DFT results

* rhombohedral BiAlO3 (R3c), gap: HSE06, wavelength: 589, thickness: 500: an independent-particle absorption spectrum with spin-orbit coupling (r2SCAN, with HSE06's shift) calculated optical absorption edge minus bandgap (with SOC) 0.02 eV, index of refraction at λ = 589 nm with spin–orbit interaction 2.48, birefringence at 589 nm with SOC 0.086